With DFT-r2SCAN, we obtain for a neutral nickel-on-hafnium antisite (NiHf) in HfRh4NiZn2 [P4/mmm, no. 123] (supercell size: 32 atoms) a density of states within about 0.4 eV of the Fermi level of 0.487 states/eV per atom, a spin polarisation near the Fermi level of -23.92 %, a net spin moment of the cell of 10.72 μB and a largest spin moment on one atom of 1.156 μB.

Calculations on Mg3Y3AgZn2 [P31m, no. 157] with HSE12 yield a density of states within about 0.4 eV of the Fermi level of 0.568 states/eV per atom.

With DFT-r2SCAN, we obtain for Mg2Au4AgAl [R-3m, no. 166] a density of states within about 0.4 eV of the Fermi level of 0.248 states/eV per atom.

Experiment gives CeCu2In (Fm-3m) an ordered moment of 0.1 μB (for Ce). Calculations on L21 CeCu2In with DFT-HSE06 yield a density of states within about 0.4 eV of the Fermi level of 0.299 states/eV per atom, a spin polarisation near the Fermi level of -3.36 % and a largest spin moment on one atom of 0.961 μB.

Calculations on a neutral Mg-on-Ca antisite in Ca2MgZn4Ge3 [P-4m2] (30-atom cell) with GAM yield a density of states within about 0.4 eV of the Fermi level of 0.258 states/eV per atom.

Calculations on a neutral Ta-on-Ni antisite (12-fold site) in TaNi7As2 [I4/mmm] (50-atom cell) with vdW-DF2 yield a density of states within about 0.4 eV of the Fermi level of 0.616 states/eV per atom.

Calculations on WB [C2/c, no. 15] with HSEsol yield a density of states within about 0.4 eV of the Fermi level of 0.298 states/eV per atom.

Calculations on Sb substituting for Se (site 4 of 7) in Hf2Zr3Se7Te3 [P1] (1 in 14) with GAM yield a density of states within about 0.4 eV of the Fermi level of 0.255 states/eV per atom.

Calculations on TaCrGaC [P-6m2, no. 187] with DFT-r2SCAN yield a density of states within about 0.4 eV of the Fermi level of 0.408 states/eV per atom, a spin polarisation near the Fermi level of 27.72 % and a largest spin moment on one atom of 1.917 μB.

Calculations on MgY6Ru5 [Immm, no. 71] with DFT-HSE06 yield a density of states within about 0.4 eV of the Fermi level of 0.454 states/eV per atom.

Calculations on a neutral tantalum-on-hafnium antisite (TaHf) (site 1 of 2) in Hf2Ta3Mo3C8 [P1, no. 1] (supercell size: 32 atoms) with DFT-HSE06 (remark: doubtful: the cells may differ in a second way, such as a distortion that only some of them made, so their differences needn't come from the stated change) yield a density of states within about 0.4 eV of the Fermi level of 0.203 states/eV per atom.

With DFT-HSE06, we obtain for a hafnium atom occupying a lanthanum lattice site (HfLa) in La2IrIn8 [Cmmm, no. 65] (substituted fraction x = 1/6) a density of states within about 0.4 eV of the Fermi level of 0.325 states/eV per atom.

With DFT-HSE06, we obtain for a neutral scandium-on-silicon antisite (ScSi) (next to 6 Sc and 3 Zr) in ScZrSi [P-62m, no. 189] (supercell size: 27 atoms) a density of states within about 0.4 eV of the Fermi level of 0.704 states/eV per atom.

With vdW-DF2, we obtain for a cadmium atom occupying a gallium lattice site (CdGa) in Sc3Zn7Ga2 [C2/m, no. 12] (substituted fraction x = 1/6) a density of states within about 0.4 eV of the Fermi level of 0.666 states/eV per atom.

With DFT-r2SCAN, we obtain for Mg2YCu2Ge2 [R-3m, no. 166] a density of states within about 0.4 eV of the Fermi level of 0.189 states/eV per atom.

Calculations on a neutral B interstitial in W3MoN4 [Pmn21] (32-atom cell) with DFT-HSE06 yield a density of states within about 0.4 eV of the Fermi level of 0.316 states/eV per atom.

With SG4, we obtain for V10Ga6C [P-31m] a density of states within about 0.4 eV of the Fermi level of 0.751 states/eV per atom.

Calculations on a manganese atom occupying a molybdenum lattice site (MnMo) in Nb3Mo [Fm-3m, no. 225] (substituted fraction x = 1/8) with AM05 yield a density of states within about 0.4 eV of the Fermi level of 1.089 states/eV per atom.

Calculations on a neutral silicon-site vacancy (VSi) (site 1 of 2) in La8Si5As [I-4, no. 82] (supercell size: 28 atoms) with HISS yield a density of states within about 0.4 eV of the Fermi level of 0.669 states/eV per atom.

With N12, we obtain for a neutral tantalum interstitial (Ta_i) in Ta2Nb2MoP5 [P-6m2, no. 187] (supercell size: 30 atoms) a density of states within about 0.4 eV of the Fermi level of 0.394 states/eV per atom.

Calculations on ZrTi5C6 [C2/m, no. 12] with DFT (LDA) yield a density of states within about 0.4 eV of the Fermi level of 0.167 states/eV per atom.

Calculations on a boron atom occupying a nitrogen lattice site (BN) in LiUN2 [I41/amd, no. 141] (substituted fraction x = 1/16) with DFT-PBEsol yield a density of states within about 0.4 eV of the Fermi level of 0.939 states/eV per atom, a spin polarisation near the Fermi level of 52.39 %, a net spin moment of the cell of 6 μB and a largest spin moment on one atom of 0.766 μB.

Calculations on a neutral P interstitial in MnPt5P [P4/mmm] (28-atom cell) with DFT-r2SCAN yield a density of states within about 0.4 eV of the Fermi level of 0.315 states/eV per atom, a spin polarisation near the Fermi level of 3.76 %, a net spin moment of the cell of 18.19 μB and a largest spin moment on one atom of 4.233 μB.

With DFT-HSE06, we obtain for Co2AlSi2 [P-3m1] a density of states within about 0.4 eV of the Fermi level of 0.232 states/eV per atom.